Formula & Symmetry & System & Method & Result \\
\hline
cubic ZrC & - & +2% [111] uniaxial strain, lateral dimensions fixed & HSEsol & average DOS within approximately ±0.2 eV of the Fermi level 0.106 states/eV per atom; strain energy 7.677 meV/atom; uniaxial normal stress (compression negative) 9.486 GPa \\
TbOF & #129 & - & DFT-r2SCAN & average DOS within approximately ±0.2 eV of the Fermi level 1.640 states/eV per atom; spin polarization ratio near the Fermi energy -100 %; maximum local spin moment 5.903 μB \\
Sc$_{2}$O & #129 & - & DFT-r2SCAN & average DOS within approximately ±0.2 eV of the Fermi level 0.694 states/eV per atom \\
ZrZn$_{2}$Ga & #123 & - & HSE12s & average DOS within approximately ±0.2 eV of the Fermi level 0.262 states/eV per atom; Fermi-surface average of v$_{F}$ 7.517 10⁵ m/s \\
CaMgPd$_{6}$ & #123 & - & SOGGA & average DOS within approximately ±0.2 eV of the Fermi level 0.941 states/eV per atom \\
LaY$_{2}$Cd & #123 & same cell size and shape as LaY$_{2}$In & DFT-r2SCAN & average DOS within approximately ±0.2 eV of the Fermi level 1.283 states/eV per atom; Fermi-surface average of v$_{F}$ 2.686 10⁵ m/s; free-carrier plasma energy averaged over all directions 3.500 eV; intraband plasma energy for polarisation parallel to the basal plane 3.755 eV; Drude plasma energy ħω_p along the c axis 2.925 eV; ⟨ρλ⟩ (orientational average) 14.96 10⁻¹⁶ Ω m² \\
Ti3Ru & Fm-3m & - & r2SCAN+SOC & average DOS within approximately ±0.2 eV of the Fermi level 0.688 states/eV per atom; maximum local spin moment 1.236 μB; highest atom-resolved orbital moment m$_{L}$ in absolute value 0.021 μB; ΔE (vs. Immm phase) 70.05 meV/atom \\
ordered GaP$_{0.2}$Sb$_{0.8}$ & #160 & same cell size and shape as In$_{5}$PSb$_{4}$ & DFT-PBEsol & average DOS within approximately ±0.2 eV of the Fermi level 0.084 states/eV per atom \\